DFT results

Zn4SeTe3 in P-4m2, neutral Se vacancy, 32-atom cell, from the pure elements by DFT (LDA) (remark: doubtful: it includes the strain energy of another functional's geometry) => formation energy 3.56 eV
rock salt NiO, (110) surface plane, 4.5 Å thick by optB86b-vdW (remark: not the ground state) => spin polarisation near the Fermi level 0.51 %
Ga2InAsSb2 in P3m1, Sb_As^0 center, periodic cell with 24 atoms by DFT (LDA) => density of states within about 0.4 eV of the Fermi level 0.085 states/eV per atom
MgNa4Te2Br2 in I4/mmm by DFT-PBE => density 3.494 g/cm³, mean distance to the nearest neighbour 2.871 Å, lattice constant a 5.935 Å, lattice constant c 14.34 Å, mean distance from Br to its 6 nearest neighbours 2.980 Å
W2Zr3Si3 in P63/mcm, V_Si^0 center, 32-atom cell, μ_i = μ_i(pure element) by DFT-PBEsol => formation energy 3.20 eV
Cr3Te in Fm-3m, (110) surface plane, 8.3 Å thick by DFT (LDA) => surface energy 1.29 J/m2
TaScS6 in Pm by DFT (LDA) => formation energy -1.18 eV/atom
1T-SnSe2 in P-3m1 by PET-OMAD-S+D3(BJ) (machine-learned potential) (remark: doubtful: it relaxed to a cell whose proportions differ from the given one's by over 8%) => highest zone-centre vibration of the computed cell 231.9 cm⁻¹
Sc2SeTe2 in R-3m, 2D sheet, 2L by DFT (LDA) => density of states within about 0.2 eV of the Fermi level 0.120 states/eV per atom
Mo in Im-3m, (110) surface plane, 8.9 Å thick by PET-OMAD-S (machine-learned potential) => surface energy 2.98 J/m2 [expt.: Mo (bcc, Im-3m): mean surface energy = 2.2 J/m²]
CdO in F-43m, (110) surface, 14.2 Å film by DFT-r2SCAN (remark: doubtful: it includes the strain energy of another functional's geometry) => surface energy 0.96 J/m2 [expt.: CdO (Fm-3m): mean surface energy = 0.5 J/m² (rough surface enthalpy from heat of dissolution of powder, heat of solution calorimetry)]
PtK2C2 in P-3m1, (11-20) surface plane, 7.6 Å thick by vdW-DF-C09 => ionization potential 2.46 eV
monoclinic CoAs2, (001) surface plane, 5.3 Å thick by rVV10 => work function 4.66 eV
HfO2 in Pca21, Cu_Hf center, 1 in every 8 substituted by AM05 => theoretical widest gap near the Fermi level 3.686 eV, theoretical gap between filled and empty levels 0.226 eV [expt.: undoped HfO2 (phase not stated): band gap = 5.8 eV (approximate value)]
SbTe2 in P-3m1 by WC => density of states within about 0.4 eV of the Fermi level 0.542 states/eV per atom
YTi3O6 in R3 by DFT-PBE => density 4.722 g/cm³, mean distance to the nearest neighbour 2.034 Å, lattice constant a 5.299 Å, lattice constant c 14.25 Å, mean distance from Y to its 6 nearest neighbours 2.283 Å, mean distance from Ti to its 6 nearest neighbours 2.074 Å